formula	space group	system	functional	remark	result
cubic Y2O3	Ia-3	Ge on Y's site next to Hf on Y's site, charge 0, on the Y site with 6 O at 2.28 Å and the Y site with 6 O at 2.25 to 2.33 Å	r2SCAN meta-GGA	such values missed their lab check	initial-state O 1s core-level binding-energy shift relative to the perfect crystal (single atom 1.6 Å from the defect center, lower value of the 2 inequivalent sites at that distance) -0.23 eV; initial-state O 1s core-level binding energy shift relative to the pristine crystal for an atom 1.6 Å from the defect center (higher value of 2 inequivalent site types at that distance) -0.14 eV; initial-state O 1s core-level binding energy shift relative to the pristine crystal for an atom 2.6 Å from the defect center 0.39 eV; initial-state O 1s core-level binding energy shift relative to the pristine crystal for an atom 3.0 Å from the defect center 0.07 eV; initial-state O 1s core-level binding energy shift relative to the pristine crystal for an atom 3.1 Å from the defect center 0.18 eV; initial-state O 1s core-level binding energy shift relative to the pristine crystal for an atom 3.3 Å from the defect center -0.63 eV
O_i near the a-HfO2/a-In2O3 interface	-	3.1 Å into the amorphous HfO2 from interface 1, bonded to 3 Hf at charge 0, bonded to 3 Hf at charge -2	TASK	one site in one model; includes a wider rearrangement of the stack; the defect moves or rebonds away from this site; not converged with the cell's size; its depth differs with its charge; the same calculation in HSE06 missed its lab check	ε(0/-2) − E_VBM, a-In2O3 0.71 eV
(101) surface of α-cristobalite SiO2 with 4.9 Q³ silanols per nm²	-	reaction O-AlMe(OiPr)* + N2H4 → O-Al(OiPr)(NHNH2)* + CH4 (co-reactant's ligand exchange; following O-H* + AlMe2(OiPr) → O-AlMe(OiPr)* + CH4; the grafted Al is bonded to one O and one OH of the surface), 1.63 nm² cell	r²SCAN+rVV10	-	vibrational zero-point contribution to the energy barrier from the adsorbed state -0.15 eV; vibrational zero-point contribution to the saddle-point energy relative to the reactants at infinite separation -0.05 eV; zero-point vibrational energy (ZPVE) correction to the energy of reaction, from separated reactants to separated products 0.00 eV
clean (111) surface of copper	-	surface Cu atom (bonded to 9 Cu, and to N of the adsorbate; 0.1 Å above the adsorbate-free surface's top heavy atom; one of 2 alike) beside the adsorbed product of the step NH2* → NH* + H* (earlier: NH2 is adsorbed alone), coverage 1.14 per nm²	PBEsol ΔSCF on r²SCAN+rVV10 geometries	the product may have lower forms	Cu 2p3/2 core-level binding energy relative to EF (calibrated against one experimental peak) 932.60 eV; EB(Cu 2p3/2) − EB(substrate Cu 2p3/2) -0.21 eV
Ge DB backed by three Ge atoms near the Ge(001)/Al2O3 interface	-	0.7 Å into the Ge from interface 1, the upper (001) face of Ge against Al2O3, total charge 0, reaction: Ge-H + H′2 → Ge-H′ + HH′	HSE06 hybrid DFT	one path at one site in one model; an end point may not be fully relaxed; not checked against measurements	final-state energy EFS measured from the neutral passivated site and gas-phase H2 at infinite separation 0.17 eV
single C atom on a freestanding h-BN monolayer with one B vacancy	-	-	rev-vdW-DF2 on r²SCAN+rVV10 geometries	barely checked against measurements	deepest-site energy with respect to the adsorbed atom on the undefected layer -12.44 eV
reactant complex of the gas-phase protolysis Ru(Me-amd)2(CO)2 + H2O2 → Ru(Me-amd)(OOH)(CO)2 + HMe-amd	-	singlet; HMe-amd: N,N'-dimethylacetamidine, Me-amd: N,N'-dimethylacetamidinate	PW6B95-D3(BJ)//ωB97X-D3(BJ)	not checked against measurements	ΔH(298 K) relative to separated reactants -30.7 kJ/mol
subsurface interstitial B beneath the ferromagnetic Ni(100) surface	-	1.8 B atoms/nm², most stable site up to 2.15 Å deep	RPBE on rescaled rev-vdW-DF2 geometries	the same calculation in rev-vdW-DF2 missed its lab check on pure metals; a host atom moved far off its site	energy change on absorbing one boron atom from BH3 gas, leaving 3/2 H2 in the gas phase (negative if energy is released) -1.23 eV; energy referenced to boron adsorbed on the surface 0.27 eV
XeF2-adsorbed hydroxylated bixbyite In2O3 (111) surface, 3.4 bridging OH groups/nm²	-	coverage 0.56 per nm², reacted: split into Xe (unbound) and 2 × F (on In), 2 Xe-F bonds opened	HSE06-D3//r²SCAN+rVV10	not checked against measurements; other products may be lower	ΔE_ads, reactive, from the gas phase (exothermic < 0) -1.49 eV
an O vacancy near the interface of HfO2/SiO2 on Si0.75Ge0.25(001) strained to Si	-	0.3 Å into the Si0.75Ge0.25 from interface 1, the upper (001) face of Si0.75Ge0.25 against SiO2, total charge 0, reaction: Si-Si + H2 → Si-H + H-Si	HISS	one path at one site in one model; not checked against measurements	activation barrier in the forward direction 2.55 eV; backward barrier 1.86 eV; total-energy change from initial to final state 0.69 eV
tetragonal (P42/nmc) Hf0.25Zr0.75O2 with Gd on 6.25% of the cation sites and compensating vacancies on 1.56% of the O sites	-	stress-free, one quasi-random Zr23Hf7Gd2O63 cell	r²SCAN+rVV10	not checked against measurements; 4f levels left out	calculated band gap (counting any defect levels) 4.5 eV
rutile titanium dioxide	P42/mnm, tetragonal	nickel-on-titanium substitution (Ni(Ti)), net spin 0 μB at charge 0 and 1 μB at charge -1	HISS	the same atoms are lower as another defect; the spin is unsure; a lower electronic state was found; depends on the cell's size; from an extrapolated curve; such barriers missed their lab check, and real ones can be far lower	classical barrier for electron capture at charge state 0 (configuration-coordinate diagram) 1.32 eV
Ni2Si	Pnma	added Fe atom, having taken the site of one Ni, which it pushed off	r2SCAN meta-GGA	-	partial charge on iron from Bader analysis 0.33 e; Fe site moment, m(Fe) 2.25 μB; defect relaxation volume 19.3 Å^3; d_min(Fe-Si) 2.36 Å; d_min(Fe-Ni) 2.61 Å
Ir substituting for one Al atom at a depth of 2.2 Å in Al/Rh-terminated RhAl(110)	-	-	rev-vdW-DF2	this method missed its lab check on pure metals	substitution energy of Ir for Al relative to bulk Ir and bulk Al 3.45 eV; energy of the impurity at this site relative to the same kind of site 4.3 Å deep (negative means more stable here) -0.21 eV
decomposition of chemisorbed or physisorbed Hf(NH2)F3 to surface-bound Hf(NH2)F2 and F on Hf/N-terminated HfN(100)	-	-	rev-vdW-DF2	this method puts whole depositions too far uphill	ΔEr (each adsorbed species calculated separately) 0.58 eV
the gas-phase addition RuOF4 + SiH2Cl2 → Ru(SiH2ClO)ClF4	-	-	transition-state theory with Eckart tunneling on ωB97M-V//ωB97X-D3(BJ)	not checked against measurements; spin-contaminated; part of the path wasn't followed, so the barrier may be higher; needs a change of spin, so may be far slower; may be far slower at low pressure; a path in another spin may be far faster	log10(k∞/cm³ molecule⁻¹ s⁻¹) at 100 °C on the singlet surface -36.1; log10(k∞/cm³ molecule⁻¹ s⁻¹) at 200 °C on the singlet surface -31.5; log10(k∞/cm³ molecule⁻¹ s⁻¹) at 300 °C on the singlet surface -28.5; log10(k∞/cm³ molecule⁻¹ s⁻¹) at 400 °C on the singlet surface -26.3
clean MgO(100) slab	-	reaction MgCl2(CH3CN)* + CH3CN(g) → MgCl2(CH3CN)2* at a top Mg atom (originally bonded to 5 O), 1.41 nm² cell	RPBE//r²SCAN+rVV10	not checked against measurements; a state may be metastable	energy change on ligand uptake -0.01 eV
10-cation-layer free-standing (010) slab of C2/m θ-Al2O3	-	indexed on a 11.8 × 2.9 × 5.6 Å cell, with 3 H2O taken up on each face per 64 Å² cell	r²SCAN on r²SCAN+rVV10 geometries	the same calculation in r2SCAN+rVV10 missed its lab check	surface energy (mean of both faces, relative to the crystal and free H2O at 0 K) 0.5 J/m^2; E_ads per H2O on the clean slab (negative if exothermic) -1.862 eV
Mn at the coincidence interface of Rh(111) with bcc Ta(110)	-	substituting on the most open Rh site, one solute atom per 0.75 nm², matched at 6:5 surface cells, rotated by 19.5°, Ta strained by -0.4% and -2.4%	r2SCAN meta-GGA	not checked against measurements; an idealized interface, with no sites tried inside the Ta	solute segregation energy, referenced to a substitutional site in bulk Rh (negative values favour segregation) 0.64 eV
Ta2AlC	P63/mmc, hexagonal	vacancy-mediated platinum diffusion, on Al's site, paired with a vacancy of Al	r2SCAN meta-GGA	not checked against measurements; activation energies built on it missed their lab check	migration energy in the (001) plane 0.61 eV; highest saddle-point energy for solute jumps, relative to the most stable solute–vacancy pair 0.58 eV
amorphous ternary oxide containing indium and gallium in a mole ratio of 2 to 1	-	In atom (bonded to 5 O and 1 H; to 6 O without the defect; 1.97 Å from the defect) at an O vacancy holding two H (charge +2; as one H on metal and a hydroxyl; the missing O was bonded to 4 In; nearest metals In at 2.1 Å, In at 2.2 Å, In at 2.5 Å, In at 2.6 Å and Ga at 3.6 Å)	HSE06 on r²SCAN geometries	such values missed their lab check, which had only other elements; a learned potential made the glass	C_Q (e²qQ/h) of ¹¹⁵In 88 MHz
amorphous In-Ga-Zn-O (In:Ga:Zn = 2:3:1)	-	O atom (bonded to 2 In, 1 Ga and 1 Zn; 3.32 Å from the defect) at an O vacancy (charge +2; the missing O was bonded to 1 In, 2 Ga and 1 Zn; nearest metals In at 2.0 Å, Ga at 2.0 Å, Zn at 2.2 Å, Ga at 2.4 Å and Ga at 3.4 Å)	r2SCAN meta-GGA	such values missed their lab check; a learned potential made the glass; includes a lasting rearrangement of the glass; the sign means little, as η is near 1	¹⁷O quadrupolar coupling constant C_Q -2.07 MHz; EFG tensor asymmetry 0.94
amorphous ternary oxide containing indium and zinc in a mole ratio of 1 to 1	-	O atom (bonded to 1 In and 3 Zn; 3.58 Å from the defect) at an O vacancy holding one H (charge -1; as H on metal; the missing O was bonded to 1 In and 2 Zn; nearest metals Zn at 1.7 Å, Zn at 1.9 Å, In at 2.1 Å, Zn at 3.3 Å and Zn at 3.5 Å)	r2SCAN meta-GGA	not checked against measurements; a learned potential made the glass; it may ionize in a larger cell; metals trap two of the electrons, and in HSE06 such forms are almost never as stable as charge +1; without the cell's charged background, about 0.2 eV higher per unit of positive charge; with the core hole its sign may differ	O 1s XPS binding energy shift (initial-state approximation) referenced to the mean of all O sites in the defect-free film -0.22 eV; O 1s binding energy shift in the initial-state approximation, relative to the same atom without the defect -0.33 eV
HfZrO4 (HZO)	Pc, monoclinic	nitrogen-nitrogen pair (N(O)–N(O)), an ordered alloy, in its lowest form at each charge	r2SCAN meta-GGA	the supercell may bias an open shell's anisotropy; not checked against measurements	minimum principal component of the elastic dipole tensor, charge state +3, Fermi level at the valence band maximum (positive for expansion) 10.7 eV; median eigenvalue of Pij for q = +3 and EF = Ev (positive = lattice expansion) 13.3 eV; maximum principal elastic dipole, charge +3, EF − E_VBM = 0 (positive for expansion) 23.0 eV